orthorhombic Co2 Pd2 Pt1 in Immm, orthorhombic was studied in r²SCAN, where its states at Fermi level with spin-orbit coupling equals 0.71 per eV per atom. Within HSE06, tetragonal C10H6CaN4O4 in I41/amd, tetragonal is found to have a computed least direct gap of 4.62 eV and a computed band gap with spin-orbit coupling of 4.62 eV. cubic Al1 Hf1 Ir1 Mg1 in F-43m, cubic was studied in HSE06, where its computed band gap equals 1.52 eV. cubic Ba1 O3 Pu1 in Pm-3m, cubic was studied in r²SCAN+U, where its magnetic moment equals 0.00 μB per atom.